First-principles data

compound & space group & theory & remark & result \\
\hline
TiNbSbO$_{6}$ & Pna2$_{1}$ & r2SCAN & - & net moment 0.00 μB/atom \\
beta-NaFeO2-type LiInSe$_{2}$ & - & an optimally tuned hybrid (PBE-based) & - & tuned share of exact exchange at short range 34.1 %; spread of the Wannier function that it's tuned on 2.36 Å² \\
MnFe$_{2}$B$_{4}$ & Immm & r2SCAN & - & volume 7.9 Å³/atom \\
Y$_{3}$Pd$_{4}$ & R$\bar{3}$ & r2SCAN & - & energy of the cheapest swap of two unlike atoms 1.85 eV \\
Cd$_{4}$MnTe$_{5}$ & I$\bar{4}$ & r2SCAN+rVV10 & - & largest atomic moment 4.37 μB; magnetisation 0.00 T; lead of parallel spins over the best other order -5 meV per magnetic atom \\
(21$\bar{3}$0)-oriented Y$_{6}$MnBi$_{2}$ surface & P$\bar{6}$2m & r2SCAN & - & surface energy 0.95 J/m2 \\
(010)-oriented Ba$_{2}$Sc$_{2}$O$_{5}$ surface & Pbam & r2SCAN & with the H2O and NH3 split & adsorption energy of H2O on a metal or metalloid ion less that of NH3 -0.98 eV \\
(11$\bar{2}$0)-oriented Mn$_{2}$Pd$_{4}$InSb surface & R$\bar{3}$m & r2SCAN & - & work function 4.42 eV \\